Simulation summary

| compound | space group | functional | remark | result | lab value |
|---|---|---|---|---|---|
| Mn₂LiNaS₄ | Pmm2 | AM05 | not the ground state | net moment 0.99 μB per atom | - |
| GaInO₃ | C2/m | HSE06@PBE | - | calculated smallest direct gap 3.030 eV | band gap = 3.3 eV (β-Ga2O3 type, approximate) |
| chalcopyrite zinc silicon diphosphide | - | GLLB-SC | - | calculated smallest direct gap 2.203 eV | smallest direct gap = 2.98 eV (chalcopyrite, A transition, pseudodirect material) |
| SrLi₄ | P6₃/mmc | PET-OMat-S (machine-learned potential) | without LO-TO splitting | top optical phonon 370 cm⁻¹ | - |